DFT results

Mg solute at the Σ13 (31-40)/[0001] symmetrical tilt grain boundary of hcp Ru, most compressed Ru substitutional site, solute coverage 1/0.83 nm⁻² | r2SCAN (remark: this method missed its lab check) | solute binding energy relative to a substitutional site in bulk Ru, negative if bound: -0.36 eV